Simulation summary

formula & space group & system & method & remark & result \\
\hline
α-alumina & R-3c, rhombohedral & substitutional C impurity at the O site (CO), charge +1, spin 1/2, about C1 symmetry, nucleus: Al with 6 O at 1.83 to 1.97 Å, 2.92 Å from the atom with the most spin & HSE & this charge is never the stable one & quadrupole coupling eQVzz/h of ²⁷Al 4.99 MHz; field-gradient asymmetry η 0.71; net spin on the atom (in its Voronoi cell) 0.005 electrons; net s spin on the atom (in its PAW sphere) 0.002 electrons; net p spin on the atom (in its PAW sphere) 0.003 electrons; net d spin on the atom (in its PAW sphere) 0.001 electrons \\
the gas-phase reaction AsH2(iPr) → AsH + C3H8 & - & - & r²SCAN-D4//ωB97M-V & not checked against measurements; the products need a change of spin & activation enthalpy at 298 K (one step) 194.2 kJ/mol \\